Calculated properties

DFT-r2SCAN predicts that Ba8SbAs3 (Amm2, No. 38) has a ρ_calc of 5.051 g/cc, a mean nearest-neighbour distance of 3.396 Å, an a-axis lattice constant of 7.223 Å, a b-axis lattice constant of 7.217 Å, a c lattice constant of 18.23 Å and a mean separation ⟨d⟩ between arsenic and its 9 closest neighbors of 3.578 Å.
DFT-HSE06 predicts that BaTa2Se6 (P-31m, No. 162) has a ρ_calc of 5.927 g/cc, a mean nearest-neighbour distance of 2.649 Å, an a-axis lattice constant of 6.730 Å, a c lattice constant of 6.949 Å and a Se-site bond length averaged over the 2 nearest neighbours of 2.563 Å.